DFT results

PBE+rVV10L gives TaMoN2 (space group Pmm2) a formation energy of -0.85 eV per atom. DFT-PBEsol predicts that cubic AgNi2Sn (space group Fm-3m) has a bulk modulus of 161 GPa. PET-OMAD-S (machine-learned potential) gives cubic Zn3NSb (space group Pm-3m) a volume of 15.0 Å³ per atom. GW (G0W0@PBEsol) gives B2PSb (space group P-4m2) (at 6 GPa) a computed smallest direct gap of 1.147 eV.